Relaxed structures from a DFT study of MgZnO2 (Pmc21) with F on 3.12% of the O sites (1.3×10²¹ cm⁻³); ordered alloy, periodic array of neutral dopants, site beside 2 Mg and 2 Zn, at the undoped r2SCAN lattice

They can include metastable forms, forms that only their symmetry keeps from distorting, and reference structures, such as a clean host or a free molecule. Many lattices were held, and may come from another functional.

A doped cell (1 F, 16 Mg, 31 O and 16 Zn atoms), relaxed in r2SCAN on the undoped crystal's lattice:
64
Lattice="6.5291 5.614 5.1527 -6.5291 -5.614 5.1527 6.5291 -5.614 -5.1527" pbc="T T T"
Zn 4.879 -3.74 -2.568
Zn 8.161 -3.745 -2.291
O 3.264 -4.709 -1.96
O 6.522 -4.706 -1.975
Zn 1.632 -7.255 -0.074
Mg 6.51 -4.672 0.016
Mg -0.01 -4.639 0.008
Mg 3.275 -4.639 0.008
Zn 1.632 -1.884 0
Zn 4.897 -1.868 0.003
Zn 8.161 -1.831 0.015
F 1.632 -9.439 0.526
O 8.161 -3.748 0.533
O -0.01 -6.527 0.615
O 3.274 -6.527 0.615
O 1.632 -3.764 0.593
O 4.901 -3.746 0.593
O 0.01 -0.915 0.612
O 3.255 -0.915 0.612
O 6.524 -0.902 0.597
O 9.799 -0.902 0.597
Zn 8.161 -3.754 2.533
Mg -0.013 -6.56 2.589
Mg 3.278 -6.56 2.589
Zn -1.632 -3.744 2.58
Zn 1.632 -3.749 2.584
Zn 4.896 -3.744 2.58
Mg 0.002 -0.972 2.581
Mg 3.263 -0.972 2.581
Mg 6.518 -0.953 2.56
Mg 9.805 -0.953 2.56
Zn 4.915 1.873 2.584
Zn 8.161 1.861 2.585
O 1.632 -7.463 3.146
O -1.637 -7.474 3.167
O -3.28 -4.699 3.179
O -0.005 -4.695 3.188
O 3.27 -4.695 3.188
O 6.544 -4.699 3.179
O -1.636 -1.861 3.163
O 1.632 -1.864 3.168
O 4.901 -1.861 3.163
O 8.161 -1.869 3.152
O 3.272 0.908 3.177
O 6.53 0.905 3.193
Mg -3.2 -4.703 5.126
Mg 6.464 -4.703 5.126
Zn -1.62 -1.868 5.147
Zn 4.885 -1.868 5.147
Mg 0.005 -4.642 5.156
Mg 3.26 -4.642 5.156
Zn 1.632 -1.869 5.157
Mg 3.284 0.942 5.168
Zn 4.897 3.746 5.155
O -1.642 -3.749 5.745
O 1.632 -3.749 5.749
O 4.907 -3.749 5.745
O 4.893 1.868 5.746
O -0.001 -0.918 5.763
O 3.266 -0.918 5.763
Mg 0.006 -0.966 7.729
Mg 3.258 -0.966 7.729
O -1.628 -1.86 8.32
O 1.632 -1.868 8.321

A doped cell (1 F, 16 Mg, 31 O and 16 Zn atoms), relaxed in r2SCAN on the undoped crystal's lattice:
64
Lattice="6.5291 5.614 5.1527 -6.5291 -5.614 5.1527 6.5291 -5.614 -5.1527" pbc="T T T"
Zn 4.687 -3.633 -2.646
Zn 8.365 -3.634 -2.645
O 3.257 -4.713 -1.957
F 6.531 -4.784 -1.893
Zn 1.623 -7.466 -0.013
Mg -0.002 -4.655 0.011
Mg 3.252 -4.661 0.017
Zn 1.631 -1.865 0
Zn 4.895 -1.855 0.018
Zn 8.16 -1.855 0.019
Mg 6.528 -4.666 0.113
O 1.621 -9.373 0.588
O -0.002 -6.527 0.61
O 3.254 -6.532 0.616
O 4.892 -3.751 0.567
O 8.164 -3.752 0.567
O 1.627 -3.744 0.591
O -0.001 -0.894 0.618
O 3.259 -0.91 0.603
O 6.527 -0.909 0.605
O 9.795 -0.909 0.604
Mg -0.002 -6.554 2.575
Mg 3.273 -6.547 2.583
Zn -1.634 -3.746 2.58
Zn 1.63 -3.746 2.579
Zn 4.891 -3.738 2.571
Zn 8.164 -3.738 2.571
Mg -0.001 -1.046 2.559
Mg 3.267 -0.965 2.57
Mg 6.527 -0.954 2.574
Mg 9.787 -0.965 2.571
Zn 4.919 1.865 2.583
Zn 8.135 1.865 2.583
O 6.527 -4.706 3.148
O -1.632 -7.462 3.169
O 1.629 -7.462 3.17
O -3.27 -4.687 3.179
O -0.002 -4.691 3.187
O 3.266 -4.686 3.177
O -1.64 -1.854 3.174
O 1.637 -1.856 3.173
O 4.898 -1.862 3.158
O 8.156 -1.862 3.158
O 3.269 0.9 3.195
O 6.527 0.906 3.195
Mg -3.262 -4.663 5.139
Mg 3.257 -4.663 5.139
Mg 6.527 -4.659 5.117
Zn 4.902 -1.852 5.14
Mg -0.002 -4.652 5.156
Zn -1.648 -1.875 5.167
Zn 1.645 -1.877 5.165
Mg 3.275 0.953 5.168
Zn 4.895 3.75 5.154
O -1.641 -3.757 5.749
O 1.637 -3.758 5.749
O 4.903 -3.759 5.741
O 4.898 1.87 5.745
O -0.001 -0.927 5.751
O 3.271 -0.918 5.767
Mg -0.002 -0.975 7.727
Mg 3.252 -0.932 7.735
O -1.639 -1.864 8.316
O 1.635 -1.865 8.316
